Calculated properties

We ran rev-vdW-DF2 on the reaction AlH(CH3)2* → AlH(CH3)* + CH3* on Al/Co-terminated CoAl(110) precovered with 14.3 Al per nm² (0.91 nm² cell) (remark: this method puts whole depositions too far uphill; it may split as it lands) and found that its surface reaction energy ΔE, each adsorbate in its own cell is -0.27 eV. When a defect pair of Al replacing Ga and a Zn monovacancy in InGaZnO4 (IGZO) [P2/m] (ordered cations, spin moment of 1 μB in the +1 charge state and 0 μB in the 0 charge state) is calculated with DD-r2SCAN + one-dimensional multiphonon theory with HSE06 coupling (remark: one charge is never the lowest (negative U); other routes probably dominate; such values missed their lab check badly, and real capture can be far faster), the direct nonradiative multiphonon electron capture cross section at T = 300 K, initial charge state +1 is 1.3e-15 cm². We ran transition-state theory on r2SCAN+rVV10 with PBEsol's prefactor on a lone Fe adatom at a square-microfaceted A step on Ru(0001) (remark: this method missed its lab check on barriers; the slab's magnetism may be an artefact; the prefactor is assumed, and may be tenfold off) and found that its Γ_ex per path for step descent at 25 °C is 27 s⁻¹, its Γ_ex per path for step descent at 100 °C is 4500 s⁻¹, its Γ_ex per path for step descent at 250 °C is 1.5e+06 s⁻¹ and its Γ_ex per path for step descent at 400 °C is 3.8e+07 s⁻¹. We ran ωB97M-V/SMD//B3LYP-D4 with no outer waters on [Y(H3SiO4)(OH)(H2O)6]+ in water (square antiprismatic, singlet, ligand bound by 1 O, protonated at O ×3; ligand, in any protonation state: silicate) and found that its IAO net charge q(Y) is 1.39 e, its total IAO charge on coordinated H3SiO4 is -0.72 e, its IAO charge per coordinated H2O (avg.) is 0.14 e, its IAO partial charge of the OH ligand is -0.54 e and its partial charge on the most positive H atom from intrinsic atomic orbital analysis is 0.429 e. When ordered Bi-for-W substitution (1 per 16 W sites) in W (tungsten) [Im-3m] (uncharged W15Bi ordered cell, symmetry Pm-3m) is calculated with DFT (PBEsol), the average lattice constant a (per host unit cell) is 3.179 Å. We ran RPBE on the rearranged defect that began as C on Pt's site in Pt2Si [I4/mmm] (remark: not checked against measurements; a host atom left its site as it relaxed) and found that its relative formation energy of C (most stable site = 0) under extreme Pt-rich conditions, at which a native defect forms at no energy cost is 1.45 eV, its relative formation energy of C (most stable site = 0) under extreme Si-rich conditions, at which a native defect forms at no energy cost is 0.00 eV and its relative formation energy of C (most stable site = 0) at chemical potentials midway between the two limits is 0.00 eV. We ran DFT (PBEsol) on migration of the Nb(Ta)–V(Ta) pair in rock-salt tantalum carbide [Fm-3m] (path: the lowest for long-range travel) (remark: not checked against measurements) and found that its diffusion barrier is 5.60 eV. We ran DD-PBE0 on HSE06 geometries on Sn on Hf's site next to interstitial Li in monoclinic HfO2 [P21/c] (charge 0, spin 1/2, about C1 symmetry, nucleus: O with 2 Hf at 2.03 to 2.13 Å, 1 Sn at 2.14 Å and 1 Li at 2.22 Å, 2.14 Å from the atom with the most spin) (remark: this charge is never the stable one) and found that its ¹⁷O A_iso is -68.4 MHz, its electron–nuclear dipolar coupling constant T for ¹⁷O (A∥ = A_iso + 2T) is -10.4 MHz and its ∫(ρ↑ − ρ↓) dV over the atom's Voronoi cell is 0.067 electrons. When the reaction Ta(NH2)Cp2* → TaCp2* + NH2* on N-terminated ε-TaN(10-11) is calculated with rev-vdW-DF2 (remark: this method puts whole depositions too far uphill), the surface reaction energy ΔE, each adsorbate in its own cell is -1.29 eV. We ran PBE0-D3(BJ) on r2SCAN+rVV10 geometries on the reaction Ta-N + H2S → Ta-SH + H-N of one molecule with one Ta-N bond in amorphous Ta3N5 (at one 2.09 Å bond picked as typical, with the attacked Ta bonded to 5 N, and the leaving N to 4 Ta at angles of 97°, 99° and 148° to the bond) (remark: a learned potential made the glass) and found that its calculated zone-center band gap of the bare supercell before adding the molecule is 3.05 eV and its calculated Γ-point electronic gap of the cell in the initial state (molecule in place, not yet reacted) is 3.01 eV. We ran one-shot HSE06 on r2SCAN+rVV10 orbitals and geometries on a (-201) slab in vacuum with 6 cation layers cleaved from bulk θ-Al2O3 (space group C2/m) (4 H2O adsorbed per side per 41 Å², (2×1) surface unit cell, indices of the 11.8 × 2.9 × 5.6 Å bulk cell) (remark: not checked against measurements; some molecules are loosely bound and turn easily; sensitive to the arrangement of H; the k-mesh can miss a band edge) and found that its E_ea relative to the bulk conduction-band edge (mean of both sides) is 1.23 eV. We ran HSE06 hybrid DFT on an O vacancy with one H 2.2 Å away (charge 0; as H on metal; the missing O was bonded to 4 Zn; the metals nearest to the vacant site are Zn at 1.5 Å, Zn at 2.3 Å, Zn at 2.9 Å, Zn at 3.1 Å and Zn at 3.2 Å) in amorphous indium gallium zinc oxide with an atomic ratio of In:Ga:Zn = 1:1:4 (remark: not checked against measurements; a learned potential made the glass; it may ionize in a larger cell) and found that its energy of charge state q minus the mean energy of states q−1 and q+1 (q is never stable when positive) is 0.71 eV. We ran PBEsol ΔSCF on r2SCAN+rVV10 geometries on an N atom (in C2H8NSi; bonded to H, C and Si; accepting an H bond from O) of the adsorbed product of the step O-SiH2(NEt2)* → O-SiH2(NHEt)* + CH2=CH2 (earlier: SiH2(NEt2)2 binds at O-H and loses NEt2 as HNEt2) on amorphous SiO2 surface at a coverage of 4.1 OH per nm² (areal coverage of 0.69 per square nanometer) (remark: not checked against measurements; one small patch, and a learned potential made the glass; the surface is metastable, as it has a lower form; the product may have lower forms) and found that its N 1s binding energy shift with respect to N bonded to 2 C and Si in vapour-phase SiH2(NEt2)2 is 0.84 eV. We ran r2SCAN+rVV10 on a surface In atom (bonded to 5 O; 1.5 Å below the adsorbate-free surface's top heavy atom) beside the adsorbed product of the step O-ZnEt* + H2O → O-Zn(OH)* + C2H6 (earlier: ZnEt2 binds at O-H and loses Et as C2H6) on bixbyite-phase In2O3(111) after hydroxylation, with 3.4 OH/nm² in bridging positions (areal coverage of 0.56 per square nanometer) (remark: the product may have lower forms) and found that its smallest bonded In–O distance is 2.09 Å and its largest bond length d(In–O) is 2.28 Å. We ran DD-PBE0 on V_O in amorphous In-W-O (In:W = 14:1 at. ratio) (remark: a learned potential made the glass; not checked against measurements; single trapped electrons weren't searched, and may be lower in hybrids; some of its traps are shallow in r2SCAN, and may ionise in a larger cell; leaves out sites that trap nothing; at some sites another trap is over 1 eV lower) and found that its standard deviation among sites of the thermodynamic charge transition level (+2/0) is 0.58 eV, its site-to-site standard deviation of the +2/0 thermodynamic transition level, allowing any energy-lowering hop in each charge state is 0.49 eV and its σ of ε(+2/0) over sites, both charges on the same site is 0.29 eV. When a Zn atom (bonded to 4 O; 3.45 Å from the defect) at an O vacancy (charge 0; the missing O was bonded to 2 In and 1 Zn; nearest metals Zn at 1.2 Å, In at 1.9 Å, In at 2.1 Å, Zn at 3.2 Å and Zn at 3.4 Å) in amorphous In-Zn-O with In:Zn = 1:3 is calculated with LAK on r2SCAN geometries (remark: such values missed their lab check; a learned potential made the glass), the ⁶⁷Zn NQCC (C_Q) is 12.6 MHz.